Calculated properties

r2SCAN+U+rVV10 gives Cr2TeO6 in P42/mnm a shear modulus of 116 GPa and a Young's modulus of 296 GPa.
r2SCAN predicts that the (11-21) surface of Gd2Zn6Ge3 in P-62m has a surface energy of 1.0 J/m².
r2SCAN gives the (110) surface of PdCd in P4/mmm a surface energy of 1.2 J/m².
r2SCAN predicts that the (1 0 2) surface of NbCoB2 in Pnma has a work function of 3.7 eV.
r2SCAN+rVV10 gives K3BP2 in C2/c a formation energy of -0.5 eV per atom.
r2SCAN+U gives strontium cobalt vanadate in I41cd a density of 4.55 g/cm³ and an energy above competing phases of -11 meV/atom.
r2SCAN+rVV10 predicts that BaSeO4 in Pnma has a bulk modulus of 56 GPa.
r2SCAN predicts that Be2PN3 in Cmc21 has a formation energy of -1.2 eV per atom.
r2SCAN predicts that Hf15VO32 in Im-3m has a formation energy of -3.7 eV per atom.
Measurements on Zr (Im-3m) find a density of 6.45 g/cm³ (β, high-temperature phase, first solid formed on freezing). Measurements on Zr (P63/mmc) find a cohesive energy of 6.34 eV per atom (heat of sublimation). r2SCAN predicts that β-zirconium has a density of 6.61 g/cm³, a cohesive energy of 5.56 eV/atom and a states at Fermi level of 1.687 per eV per atom.
r2SCAN gives Cu2MgO4 in I41/amd a formation energy of -1.3 eV per atom.
r2SCAN predicts that Bi3AsS6 in P21/m has a density of 5.55 g/cm³, an energy above competing phases of 63 meV/atom and a cohesive energy of 3.02 eV/atom.
r2SCAN predicts that Zr6Pd7Ga16 in Fm-3m has a density of 8.37 g/cm³, an energy above competing phases of 50 meV/atom, a cohesive energy of 4.36 eV/atom and a states at Fermi level of 0.34 per eV per atom.
r2SCAN predicts that V_Si× in gadolinium disilicate in P21/c has a change of the net moment by a vacancy of 0.00 μB.
r2SCAN+rVV10 predicts that YPtCu in Imm2 has a density of 10.40 g/cm³, an energy above competing phases of 77 meV/atom, a cohesive energy of 5.65 eV/atom and a states at Fermi level of 0.45 per eV per atom.
r2SCAN gives LaNb2O6 in C2/m a magnetic moment of 0.0 μB per atom.